{"compound": "InPt₂Hf₂Sb", "space_group": "I4̄2d", "method": "DFT (r2SCAN)", "average volume per atom [Å^3/atom]": 21.3}